crystal  system  method  remark  initial-state chemical shift of the Ga 1s binding energy from its mean in the defect-free film [eV]  initial-state Ga 1s core-level binding energy shift relative to the same atom in the defect-free structure [eV]
amorphous Ga-Zn oxide (Ga:Zn = 5:1)  Ga atom (bonded to 6 O; to 5 O without the defect; 3.97 Å from the defect) at interstitial H (charge -1; as a hydroxyl; nearest metals Ga at 2.4 Å, Ga at 2.5 Å, Ga at 2.5 Å, Ga at 2.6 Å and Zn at 2.6 Å)  DFT-r2SCAN  not checked against measurements; a learned potential made the glass; metals trap two of the electrons; includes a lasting rearrangement of the glass; without the cell's charged background, about 0.2 eV higher per unit of positive charge; with the core hole its sign may differ  -0.07  -0.19